DFT results

crystal & case & method & remark & result \\
\hline
clean (100) surface of tungsten & one impact of a neutral 8 eV He atom, projectile launched perpendicular to the surface, aimed to miss one top-layer tungsten atom by 1.45 Å and another by 1.70 Å, 0 K target, depths taken from the highest host atom, negative above it & r2SCAN molecular dynamics & one trajectory, not a mean & nearest-neighbor distance of the projectile at t = 0.7 fs 3.49 angstrom; nearest-neighbor distance of the projectile at t = 4 fs 2.91 angstrom; nearest-neighbor distance of the projectile at t = 7.4 fs 2.37 angstrom; nearest-neighbor distance of the projectile at t = 10.9 fs 1.90 angstrom; nearest-neighbor distance of the projectile at t = 14.9 fs 1.59 angstrom; nearest-neighbor distance of the projectile at t = 20.4 fs 1.65 angstrom \\
the aqueous cleavage of the Si-Sb bond of SiH2(OH)-SbH2 (a cluster model of antimony-doped silicon) by OH⁻ & 3 further explicit waters, etchant at 1 mol/L, associative path & ωB97M-V/SMD//B3LYP-D4 & this method missed its lab check & electronic part (gas phase) of the Gibbs activation barrier at 25 °C 43.5 kJ mol⁻¹; contribution of implicit solvation to the free energy of activation at 25 °C 3.1 kJ mol⁻¹; ZPE contribution to ΔG‡ at 25 °C -1.8 kJ mol⁻¹; thermal contribution to the activation enthalpy (excluding zero-point energy) at 25 °C -4.1 kJ mol⁻¹; entropy term (-TΔS) of the free energy barrier at 25 °C 11.2 kJ mol⁻¹ \\
CHC_ad on the Al$_{3}$Sc(111) facet terminated by both Al and Sc in the presence of 13.8 preadsorbed aluminum atoms per nm² & 1.16 nm² surface supercell & rev-vdW-DF2 & - & Bader net charge Q$_{ads}$ -3.17 e; work function change upon adsorption, ΔΦ -0.15 eV; highest adsorbate normal-mode frequency (harmonic approximation) 2943 1/cm \\
gas-phase reaction AlH2(NHtBu) → AlH + tBuNH2 & - & ωB97M(2)//PBE0-D3(BJ) & not checked against measurements & ΔH‡_298K for a single step 287.5 kJ mol⁻¹ \\
the gas-phase ion-pair formation e⁻ + PtMe2 → PtMe⁻ + CH3⁺ + e⁻ & - & PBE0-D3(BJ)//ωB97X-D3(BJ) & not checked against measurements & thermochemical threshold E$_{th}$(0 K) 11.27 eV \\
O-deficient, Ba-doped monoclinic Hf$_{0.5}$Zr$_{0.5}$O$_{2}$ (P21/c), 9.38% of cation sites holding Ba and 4.69% of O sites empty for charge neutrality & zero pressure, one Zr$_{15}$Hf$_{14}$Ba$_{3}$O$_{61}$ SQS & r2SCAN & - & mean static k value at fixed strain 20.4; lowest principal static dielectric constant at constant strain 17.2; intermediate principal component of the static permittivity tensor (clamped) 21.6; largest principal low-frequency dielectric constant, clamped (fixed strain) 22.4 \\
interstitial O$_{2}$ in a-InGaZnO with In:Ga:Zn = 1:3:6 & cavity-adjacent position occupied in the 0 charge state by spin-triplet O$_{2}$, both O atoms uncoordinated by metal, ε$_{F}$ at the CBM, chemical potential taken from O$_{2}$ gas & HSE06 & a learned potential made the glass; not checked against measurements, and a related check on crystals missed; without dispersion; one site in one model & defect formation energy, q = 0 1.33 eV; defect formation energy, q = -1 0.23 eV \\
the gas-phase dissociative electron attachment e⁻ + CH2SiH3 → SiH3 + CH2⁻ & parent molecule: silylmethyl radical & CCSD(T)//ωB97X-D3(BJ) & not checked against measurements & thermochemical threshold E$_{th}$(0 K) 3.50 eV \\
amorphous InGaZnO$_{4}$ (a-InGaZnO$_{4}$) & O atom (bonded to 1 In, 1 Ga and 1 Zn; 3.69 Å from the defect) at interstitial H (charge +1; as a hydroxyl; nearest metals Zn at 2.3 Å, Zn at 2.4 Å, Zn at 2.5 Å, In at 2.5 Å and In at 2.7 Å) & r2SCAN & such values missed their lab check; a learned potential made the glass & ¹⁷O quadrupolar coupling constant C_Q 4.51 MHz; asymmetry η$_{Q}$ of the quadrupole coupling tensor 0.89 \\
gas-phase dissociative electron attachment e⁻ + MoCl3(NMe2) → MoCl3⁻ + NMe2 & - & B2GP-PLYP-D3(BJ)//ωB97X-D3(BJ) & not checked against measurements & thermochemical threshold E$_{th}$(0 K) 0.68 eV \\
C_i at the 52.2° Σ75 (3 $\bar{4}$ 0)/(2 $\bar{1}$1 10) asymmetric GB in RuAl (CsCl type) & MLIP stability rank 40/125 (rank 1 most stable), solute coverage 0.75 atoms/nm² & r2SCAN + Landauer transport & this method missed its lab check on pure metals' clean boundaries; the solute changed the boundary's structure & change in specific resistance relative to the clean grain boundary 0.258 fΩ m²; resistance–area product (RA) 1.60 fΩ m²; average reflection probability R for electrons incident from the (3 $\bar{4}$ 0) grain 68.4 %; average reflection probability R for electrons incident from the (2 $\bar{1}$1 10) grain 68.5 %; area-normalised Landauer conductance, G/A 0.4285 ×10¹⁵ S/m² \\
dissociative (e,2e) ionization of gas-phase MnBr(CO)$_{5}$ to CO⁺ and neutral MnBr(CO)$_{4}$ & - & B2GP-PLYP-D3(BJ)//ωB97X-D3(BJ) & not checked against measurements & thermochemical threshold E$_{th}$(0 K) 15.42 eV \\
OH on Se's site in free-standing monolayer 1T-ZrSe2 & - & r2SCAN+rVV10 + SOC & a shallow level, mostly set by the cell's size; depends on the cell's size; one charge is never the lowest in HSE06 (negative U); such values missed their lab check & transition level ε(+/0) measured from the VBM 0.54 eV; transition level ε(+/0) measured down from the CBM 0.15 eV; charge-state transition energy E(+1/0) on the absolute vacuum scale -5.29 eV \\
gaseous MoCp(OH)⁻ & doublet, anion of: (cyclopentadienyl)(hydroxo)molybdenum & ωB97X-D3(BJ) & - & shortest centre–ligand Mo–C bond distance 2.165 angstrom; longest Mo–C distance from the central atom to a ligand 2.347 angstrom; internuclear separation R(Mo–O) 1.920 angstrom; Cnt–Mo–O angle (Cnt = cyclopentadienyl centroid) 173 ° \\
a-Si$_{3}$N$_{4}$ with 4.3 NH$_{2}$/nm² and 4.3 NH/nm² & bis(ethylcyclopentadienyl)ruthenium adsorbed on a full inhibitor layer of butyltrihydroxysilane (bound by Si(nBu)(OH)3 + NH2* → SiC4H11O3* + NH3; 3.4 per nm²), 1.16 nm² supercell, gas pressure 10 Pa & transition-state theory on HSE06-D3(BJ)//r2SCAN+rVV10 & not checked against measurements; one patch of a glass that a learned potential made; the slab has a lower form; with estimated vibrations & log10 θ$_{eq}$ of the intact molecule at 250 °C, neglecting reactions -6.3 \\
reaction RhCp(CO)2* → Rh(cyclo[CCHCHCHCH])(CO)2* + H* on Rh(111) precovered with 3.8 NH per nm² & 1.57 nm² surface supercell & rev-vdW-DF2 & this method missed its lab check on clean surfaces' barriers & forward activation barrier from the adsorbed reactant 0.69 eV; TS energy vs. gas-phase reactant -2.19 eV; difference in gas-referenced transition-state energy between the covered and clean surfaces (covered − clean) 0.46 eV \\